DFT results

Within PET-OMat-S (machine-learned potential), MgTiCdGa (space group Pmmm, orthorhombic) is found to have a heat of formation of -0.18 eV/atom.
lithium tin trichloride (space group Pm, monoclinic) was studied in SevenNet-l3i5 (machine-learned potential), where its heat of formation equals -1.36 eV/atom.
Within PBEsol, tungsten carbide (space group P6_3/mmc, hexagonal) is found to have a heat of formation of -0.03 eV/atom. As measured, WC (hexagonal, P-6m2) has a formation enthalpy of -9.1 kcal/mol.
Sc10Sb3P5Te2 (space group Amm2) was studied in r2SCAN, where its heat of formation equals -1.39 eV/atom.
YSc4Pt5 (space group P4/mmm, tetragonal) was studied in LAK (remark: doubtful: it includes the strain energy of another functional's geometry), where its heat of formation equals -1.31 eV/atom.
Within PBEsol, Cd2SnPbP3Sb (space group P1, triclinic) is found to have a heat of formation of 0.05 eV/atom.
Ba2BiTaO6 (space group C2/m, monoclinic) was studied in LDA (remark: doubtful: it includes the strain energy of another functional's geometry), where its heat of formation equals -2.86 eV/atom.
Within PBEsol, CdOsH6 (space group R-3) is found to have a heat of formation of 0.48 eV/atom.
Sr2CdO3 (space group I4/mmm, tetragonal) was studied in r2SCAN, where its heat of formation equals -2.41 eV/atom.
Within r²SCAN+rVV10, CuRhNi2Al2 (space group Amm2, orthorhombic) is found to have a heat of formation of -0.43 eV/atom.
Within PBEsol, Ag4Au5Zn (space group P2/m, monoclinic) is found to have a heat of formation of -0.09 eV/atom.
Fe4CoSn2 (space group R-3m, rhombohedral) was studied in MACE-MPA-0 (machine-learned potential), where its heat of formation equals 0.06 eV/atom.